DFT results

compound & symmetry & system & functional & remark & result \\
\hline
trimolybdenum silicide & Pm-3n & F bound to the Si vacancy & r²SCAN & not checked against measurements & log10 of the vacancies per host atom needed to trap half of the F (100 °C) -43.9; log10 of the vacancies per host atom needed to trap half of the F (400 °C) -24.7; log10 of the vacancies per host atom needed to trap half of the F (800 °C) -15.8 \\
TaN(001)/a-Al2O3/TaN(001) stack with 4.8 additional O atoms per nm² & - & interface #2 & LAK & one small model of the interface; the same calculation in HSE06 failed its lab check & electron barrier from the Fermi level to the oxide's CBM 1.76 eV \\
M-phase (P21/c) HfO2 (-111) film with 5 layers of metal ions and vacuum on both sides & - & double-sided NH3 adsorption, 1 per side per 44 Å² cell & r²SCAN+rVV10 & not checked against measurements & spacing between cation layers 1 and 2 (counted from the surface, mean of both faces) 3.145 Å; spacing between cation layers 2 and 3 (counted from the surface, mean of both faces) 3.136 Å \\
(10-10) slab in vacuum with 6 cation layers cleaved from bulk wurtzite AlN (space group P6_3mc) & - & 3×2 surface cell, no adsorbates & r²SCAN+rVV10 & not checked against measurements & polar displacement in the film's middle as a share of the bulk's (along the bulk's direction) 100 %; polar displacement of the cations relative to the anions in the film's middle (in-plane magnitude) 0.590 Å; polar displacement of the cations relative to the anions in the film's middle (out-of-plane magnitude) 0.000 Å \\
gaseous RuOF3⁺ & - & triplet, cation of: trifluorooxoruthenium & PBE0-D3(BJ)//ωB97X-D3(BJ) & the singlet is spin-contaminated, so the true gap is probably about twice this & electronic energy of the singlet relative to the triplet 0.26 eV \\
ZnO (space group P6_3mc) doped with 8.8×10²⁰ cm⁻³ of Nb replacing 2.08% of the Zn atoms & - & periodic array of neutral dopants, at the undoped r2SCAN lattice, site symmetry m, no spin-orbit coupling & TASK on r²SCAN geometries & not checked against measurements; another form is close in energy, and other methods may prefer it; dopant states pin the Fermi level, so the carrier count is an estimate & mean energy of the lowest majority-spin Nb d level in the conduction band (above the valence band edge) 2.70 eV; bottom of the lowest majority-spin Nb d level in the conduction band (above the valence band edge) 2.69 eV; top of the lowest majority-spin Nb d level in the conduction band (above the valence band edge) 2.71 eV; filling of the lowest majority-spin Nb d level in the conduction band 100 %; share on Nb of the lowest majority-spin Nb d level in the conduction band 76 % \\
silylation channel of the gas-phase WF6 + SiH2Cl2 reaction leading to W(SiHCl2)F5 + HF & - & - & transition-state theory with Eckart tunneling on ωB97M-V//ωB97X-D3(BJ) & not checked against measurements & log10 of the rate constant in cm³ molecule⁻¹ s⁻¹ (100 °C, high-pressure limit) -44.0; log10 of the rate constant in cm³ molecule⁻¹ s⁻¹ (200 °C, high-pressure limit) -37.8; log10 of the rate constant in cm³ molecule⁻¹ s⁻¹ (300 °C, high-pressure limit) -33.6; log10 of the rate constant in cm³ molecule⁻¹ s⁻¹ (400 °C, high-pressure limit) -30.7 \\
the reaction Ta(NH3)Cl* → Ta(HCl)(NH2)* on N-terminated ε-TaN(10-11) & - & - & optB88-vdW//rev-vdW-DF2 & this method puts whole depositions too far uphill & reaction energy (each species adsorbed separately) 1.58 eV \\